Computed values

We ran DFT-r2SCAN on hexagonal Li$_{4}$SiB$_{2}$ (P-6m2) and found that its E$_{form}$ is -0.10 eV per atom. We ran DFT-r2SCAN on trigonal La$_{3}$Al$_{2}$I$_{4}$ (P3m1) (remark: the magnetic order is undecided) and found that its magnetic moment per atom is 0.16 μB/atom.